{"compound": "Fd-3m MgCu2(111) on R3m KNO3(11-20)", "method": "r2SCAN+rVV10", "remark": "this method failed a lab check: work of separation", "work of separation [J m-2]": 0.63}
{"compound": "hexagonal YSi2(11-20) on a BaMg2As2(0001) substrate", "method": "r2SCAN+rVV10", "remark": "this method failed a lab check: work of separation", "work of separation [J m-2]": 0.96}
{"compound": "Y4C5(010) on a WS2(0001) substrate", "method": "r2SCAN+rVV10", "remark": "this method failed a lab check: work of separation", "work of separation [J m-2]": 0.82}
{"compound": "P-3m1 Sb2Te(0001) on P21/c La2SiO5(100)", "method": "r2SCAN+rVV10", "remark": "this method failed a lab check: work of separation", "work of separation [J m-2]": 0.38}
{"compound": "I-43d Sc4C3(110) on Pnma GeSe(100)", "method": "r2SCAN+rVV10", "work of separation [J m-2]": 2.42, "shortest nearest-neighbour distance across the interface [Å]": 1.92, "interface dipole potential step ΔV [eV]": -1.37}
{"compound": "Ag(110) on a ZrS3(001) substrate", "method": "r2SCAN+rVV10", "remark": "this method failed a lab check: work of separation", "work of separation [J m-2]": 0.89}
{"compound": "t-ZrO2(101) on a rhombohedral MoS2(0001) substrate", "method": "r2SCAN+rVV10", "work of separation [J m-2]": 0.36, "shortest nearest-neighbour distance across the interface [Å]": 2.92, "interface dipole potential step ΔV [eV]": 0.00}
{"compound": "CaO(100) on a cubic GeTe(100) substrate", "method": "r2SCAN+rVV10", "work of separation [J m-2]": 0.43, "shortest nearest-neighbour distance across the interface [Å]": 3.26, "interface dipole potential step ΔV [eV]": -0.75}